First-principles data

| compound | symmetry | case | theory | remark | result |
|---|---|---|---|---|---|
| calcite-type gallium borate | - | - | a photodiode's simulation (drift-diffusion, with HSE06's gap and AMSET on r2SCAN's bands) | - | product of 3 dB bandwidth and QE 0.00 GHz; quantum efficiency at a wavelength of 213 nm 0.00 % |
| K7P | C2/c, No. 15 | - | DFT (r2SCAN) | the magnetic order is undecided | net magnetic moment μ 0.09 μ_B/atom |
| Sc11Os4 | Fm-3m | - | r2SCAN, from the optical spectrum | - | free-carrier plasma energy 1.64 eV |
| ErSeI | Pmmn, No. 59 | - | Boltzmann equation in r2SCAN+rVV10 | - | off-diagonal share of the lattice thermal conductivity at 300 K from r2SCAN Boltzmann transport 2.06 %; ratio of largest to smallest principal lattice thermal conductivity at 300 K from the phonon Boltzmann equation at the r²SCAN level 7.32; lowest directional κL at 300 K (r2SCAN, phonon BTE) 0.57 W m⁻¹ K⁻¹; mean relative spectral width of the phonon modes at 300 K from Boltzmann transport theory at the r²SCAN level 1.41 %; direction-averaged lattice thermal conductivity κL at 300 K from dispersion-corrected r2SCAN 2.7 W m⁻¹ K⁻¹ |
| OsBaRb2O6 | C2/m, No. 12 | - | DFT (r2SCAN) | - | ρ_calc 5.60 g/cm³; E_compound − E_competing phases 4 meV/atom; cohesive energy of the solid 4.66 eV per atom |
| ordered ZnSe0.8S0.2 | P3m1, No. 156 | - | DFT (r2SCAN) | - | electronic part of the relative permittivity at the r²SCAN level 6.11 |
| MgNi4Pt | F-43m | (111) surface | DFT (r2SCAN) | - | γ_surf 1.70 J m-2 |
| zinc sulfate (ZnSO4) | Cmcm, No. 63 | - | r2SCAN+U | - | bulk modulus B0 79 GPa |
| BaSb2B2O7 | R32, No. 155 | - | DFT (r2SCAN) | - | ρ_calc 5.16 g/cm³; E_compound − E_competing phases 8 meV/atom; cohesive energy of the solid 5.56 eV per atom |
| Ag2MgSiSe3S | Cm | - | DFT (r2SCAN) | - | formation energy from the elements -0.64 eV per atom |
| pilsenite (Bi4Te3) | R-3m, No. 166 | (0001) surface | r2SCAN+D4 | - | γ_surf 0.18 J m-2 |
| BaLiSb | P6_3/mmc, No. 194 | - | hybrid DFT (HSE06) | - | net magnetic moment μ 0.00 μ_B/atom |